diamond-cubic Ge, substitutional niobium atom (NbGe), charge state +1, off-site Nb (interstitial–vacancy-like), free-carrier scattering neglected, defect concentration 1×10²⁰ cm⁻³ by r2SCAN + T-matrix and Boltzmann transport (remark: this method missed its lab check on dopants that give free carriers; rough, as its electronic state depends on the k-points) → mean phonon-defect scattering rate (0.5 THz) 0.079 ns⁻¹, mean phonon-defect scattering rate (1 THz) 1.5 ns⁻¹, mean phonon-defect scattering rate (1.5 THz) 22 ns⁻¹, mean phonon-defect scattering rate (2 THz) 74 ns⁻¹, mean phonon-defect scattering rate (3 THz) 150 ns⁻¹, mean phonon-defect scattering rate (4 THz) 170 ns⁻¹
monoclinic Ga₂O₃, substitutional bromine on the oxygen site (BrO), threefold-coordinated O site with two octahedral Ga neighbors, +1 charge state, free-carrier scattering neglected, defect concentration 1 × 10²⁰ cm⁻³ by PBEsol (partly with r2SCAN force constants) + T-matrix and Boltzmann transport (remark: the same calculation in r2SCAN missed its lab check on dopants that give free carriers; the defect's scattering is probably a little low) → mean phonon-defect scattering rate (1.5 THz) 3.7 ns⁻¹, mean phonon-defect scattering rate (2 THz) 32 ns⁻¹, mean phonon-defect scattering rate (3 THz) 54 ns⁻¹, mean phonon-defect scattering rate (4 THz) 96 ns⁻¹, mean phonon-defect scattering rate (6 THz) 100 ns⁻¹
cubic BAs (space group F-43m), Ti on B's site, charge -1, 2 unpaired electrons, Ti relaxed off the site, like an interstitial beside a vacancy, no free-carrier scattering, 1e20 defects/cm³ by HSE06 (partly with r2SCAN force constants) + T-matrix and Boltzmann transport (remark: the same calculation in r2SCAN missed its lab check on dopants that give free carriers; leaves out scattering by the defect's spin or reorientation; from a small supercell, whose images affect the defect strongly) → mean phonon-defect scattering rate (1.5 THz) 0.99 ns⁻¹, mean phonon-defect scattering rate (2 THz) 4.2 ns⁻¹, mean phonon-defect scattering rate (3 THz) 120 ns⁻¹, mean phonon-defect scattering rate (4 THz) 120 ns⁻¹, mean phonon-defect scattering rate (6 THz) 160 ns⁻¹, mean phonon-defect scattering rate (8 THz) 130 ns⁻¹
bromellite (BeO), substitutional arsenic on the oxygen site (AsO), charge 0, 1 unpaired e⁻, defect conc. 1E20/cm³ by HSE06 (partly with r2SCAN force constants) + T-matrix and Boltzmann transport (remark: the same calculation in r2SCAN missed its lab check; leaves out scattering by the defect's spin or reorientation; from a small supercell, whose images affect the defect strongly) → mean phonon-defect scattering rate (3 THz) 12 ns⁻¹, mean phonon-defect scattering rate (4 THz) 200 ns⁻¹, mean phonon-defect scattering rate (6 THz) 280 ns⁻¹, mean phonon-defect scattering rate (8 THz) 180 ns⁻¹, mean phonon-defect scattering rate (12 THz) 150 ns⁻¹, mean phonon-defect scattering rate (16 THz) 170 ns⁻¹
AlSb (space group F4̄3m, no. 216), substitutional manganese on the aluminum site (MnAl), charge state -1, 5 unpaired electrons, free-carrier scattering neglected, defect concentration 1 × 10²⁰ cm⁻³ by r2SCAN + T-matrix and Boltzmann transport (remark: this method missed its lab check on dopants that give free carriers; the defect's scattering is probably a little low; leaves out scattering by the defect's spin or reorientation) → mean phonon-defect scattering rate (0.5 THz) 0.043 ns⁻¹, mean phonon-defect scattering rate (1 THz) 1.1 ns⁻¹, mean phonon-defect scattering rate (1.5 THz) 38 ns⁻¹, mean phonon-defect scattering rate (2 THz) 61 ns⁻¹, mean phonon-defect scattering rate (3 THz) 36 ns⁻¹
rutile GeO₂ (space group P4₂/mnm, no. 136), substitutional carbon on the oxygen site (CO), q = -1, 1 unpaired spin, defect density 1e20 cm⁻³, without phonon-carrier scattering by HSE06 (partly with r2SCAN force constants) + T-matrix and Boltzmann transport (remark: the same calculation in r2SCAN missed its lab check on dopants that give free carriers; the defect's scattering is probably a little low; leaves out scattering by the defect's spin or reorientation) → mean phonon-defect scattering rate (1.5 THz) 0.083 ns⁻¹, mean phonon-defect scattering rate (2 THz) 0.25 ns⁻¹, mean phonon-defect scattering rate (3 THz) 1.5 ns⁻¹, mean phonon-defect scattering rate (4 THz) 10 ns⁻¹, mean phonon-defect scattering rate (6 THz) 53 ns⁻¹, mean phonon-defect scattering rate (8 THz) 33 ns⁻¹
MgO (space group Fm-3m), Pb on Mg's site, charge +2, no free-carrier scattering, 1e20 defects/cm³ by PBEsol (partly with r2SCAN force constants) + T-matrix and Boltzmann transport (remark: the same calculation in r2SCAN missed its lab check on dopants that give free carriers; the defect's scattering is probably a little low) → mean phonon-defect scattering rate (2 THz) 10 ns⁻¹, mean phonon-defect scattering rate (3 THz) 200 ns⁻¹, mean phonon-defect scattering rate (4 THz) 370 ns⁻¹, mean phonon-defect scattering rate (6 THz) 87 ns⁻¹, mean phonon-defect scattering rate (8 THz) 94 ns⁻¹, mean phonon-defect scattering rate (12 THz) 220 ns⁻¹
β-Si₃N₄, substitutional phosphorus on the silicon site (PSi), charge state -3, off-site P (interstitial–vacancy-like), free-carrier scattering neglected, defect concentration 1×10²⁰ cm⁻³ by HSE06 (partly with r2SCAN force constants) + T-matrix and Boltzmann transport (remark: the same calculation in r2SCAN missed its lab check on dopants that give free carriers; the defect's scattering is probably a little low; this method makes the pure crystal's conductivity far too high) → mean phonon-defect scattering rate (2 THz) 0.85 ns⁻¹, mean phonon-defect scattering rate (3 THz) 9.0 ns⁻¹, mean phonon-defect scattering rate (4 THz) 26 ns⁻¹, mean phonon-defect scattering rate (6 THz) 210 ns⁻¹, mean phonon-defect scattering rate (8 THz) 210 ns⁻¹, mean phonon-defect scattering rate (12 THz) 210 ns⁻¹
zincite (ZnO), substitutional cobalt on the zinc site (CoZn), neutral defect with 3 unpaired electrons, concentration 1 × 10²⁰ cm⁻³ by PBEsol (partly with r2SCAN force constants) + T-matrix and Boltzmann transport (remark: the same calculation in r2SCAN missed its lab check; leaves out scattering by the defect's spin or reorientation; the change in the bonds probably reaches beyond the atoms calculated; sensitive to a small gap between the defect's levels) → mean phonon-defect scattering rate (1.5 THz) 0.22 ns⁻¹, mean phonon-defect scattering rate (2 THz) 0.84 ns⁻¹, mean phonon-defect scattering rate (3 THz) 6.6 ns⁻¹, mean phonon-defect scattering rate (4 THz) 6.2 ns⁻¹
ZnInGaO₄ (space group R3m, no. 160), vacancy on the O sublattice, ordered cell, site: O (nearest neighbors 3 Ga, 1 Zn), charge state: +2, defect conc.: 1e20 cm^-3, carrier scattering excluded by PBEsol (partly with r2SCAN force constants) + T-matrix and Boltzmann transport (remark: the same calculation in r2SCAN missed its lab check on dopants that give free carriers; the defect's scattering is probably a little low; the change in the bonds probably reaches beyond the atoms calculated; the real, disordered material conducts heat much less well; a lower structure may have been missed; this charge state may not be the stable one) → mean phonon-defect scattering rate (1.5 THz) 2.5 ns⁻¹
wurtzite GaN (space group P6₃mc, no. 186), substitutional platinum on the gallium site (PtGa), charge state -1, 2 unpaired electrons, free-carrier scattering neglected, defect concentration 1 × 10²⁰ cm⁻³ by PBEsol (partly with r2SCAN force constants) + T-matrix and Boltzmann transport (remark: the same calculation in r2SCAN missed its lab check on dopants that give free carriers; the defect's scattering is probably a little low; leaves out scattering by the defect's spin or reorientation) → mean phonon-defect scattering rate (1 THz) 12 ns⁻¹, mean phonon-defect scattering rate (1.5 THz) 270 ns⁻¹, mean phonon-defect scattering rate (2 THz) 34 ns⁻¹, mean phonon-defect scattering rate (3 THz) 75 ns⁻¹, mean phonon-defect scattering rate (4 THz) 90 ns⁻¹, mean phonon-defect scattering rate (6 THz) 72 ns⁻¹
4H-SiC (space group P63mc), W on C's site, 4H polytype, hexagonal (h) C site, charge +2, W relaxed off the site, like an interstitial beside a vacancy, no free-carrier scattering, 1e20 defects/cm³ by PBEsol (partly with r2SCAN force constants) + T-matrix and Boltzmann transport (remark: the same calculation in r2SCAN missed its lab check on dopants that give free carriers; the defect's scattering is probably a little low; from a small supercell, whose images affect the defect strongly) → mean phonon-defect scattering rate (2 THz) 30 ns⁻¹, mean phonon-defect scattering rate (3 THz) 53 ns⁻¹, mean phonon-defect scattering rate (4 THz) 290 ns⁻¹, mean phonon-defect scattering rate (6 THz) 250 ns⁻¹, mean phonon-defect scattering rate (8 THz) 220 ns⁻¹, mean phonon-defect scattering rate (12 THz) 210 ns⁻¹
cubic AlAs, substitutional tantalum on the aluminum site (TaAl), 1E20 defects/cc, defect charge +2, free-carrier scattering off by r2SCAN + T-matrix and Boltzmann transport (remark: this method missed its lab check on dopants that give free carriers; the defect's scattering is probably a little low) → mean phonon-defect scattering rate (0.5 THz) 0.10 ns⁻¹, mean phonon-defect scattering rate (1 THz) 2.3 ns⁻¹, mean phonon-defect scattering rate (1.5 THz) 29 ns⁻¹, mean phonon-defect scattering rate (2 THz) 210 ns⁻¹, mean phonon-defect scattering rate (3 THz) 85 ns⁻¹, mean phonon-defect scattering rate (4 THz) 81 ns⁻¹